Simulation summary

Calculations on TiNiCo6 [Fm-3m] with EAM (force field) yield a V/N of 12 A^3/atom.